Computed values

BiSbTe3, atomically thin sheet
functional: WC
remark: doubtful
ionization potential (IP): 5.27 eV

molybdenum telluride (MoTe2) (Pa-3, No. 205)
functional: PBEsol
total magnetic moment per atom: 0.67 μB/atom